DFT results

Compound & Symmetry & Method & Result \\
\hline
CaInKTe$_{3}$ & Cmcm & r2SCAN+rVV10 & distance between the nearest indium and tellurium atoms 2.74 Å; distance between the nearest calcium and tellurium atoms 3.19 Å; distance between the nearest potassium and tellurium atoms 3.57 Å \\
caesium hexachloroniobate(V) & C2/c & r2SCAN+rVV10 & distance between the nearest niobium and chlorine atoms 2.36 Å; distance between the nearest cesium and chlorine atoms 3.55 Å \\
Ni2PtZn & I-4m2 & DFT-r2SCAN & first-neighbor distance r(Ni–Ni) 2.58 Å; distance between the nearest nickel and platinum atoms 2.58 Å; distance between the nearest nickel and zinc atoms 2.58 Å \\
Y3RhB7 & Cmcm & DFT-r2SCAN & first-neighbor distance r(B–B) 1.75 Å; distance between the nearest rhodium and boron atoms 2.32 Å; distance between the nearest yttrium and boron atoms 2.63 Å \\